A neutral Tc interstitial in CoTcCl6 (P-31m) (24-atom cell, from the pure elements) was studied in r2SCAN+rVV10 (remark: doubtful), where its defect formation enthalpy ΔHf equals 1.11 eV. A neutral Ag vacancy (16-fold site) in CaAg5 (F-43m) (24-atom cell) was studied in DFT-r2SCAN (remark: doubtful: a label or description may not fit the structure that was computed), where its electronic DOS in a window of about ±0.4 eV centered on the Fermi energy equals 0.353 states/eV per atom. Within DFT-r2SCAN, Cu substituting for Ni in ilmenite NiTiO3 (R-3) (25% Cu) (remark: not the ground state) is found to have a net spin magnetic moment per cell of 7 μ_B and a maximum local spin moment of 1.669 μ_B. Al7Nb5Ta (R3m, no. 160) was studied in SevenNet-l3i5 (machine-learned potential), where its formation energy per atom equals -0.32 eV atom⁻¹.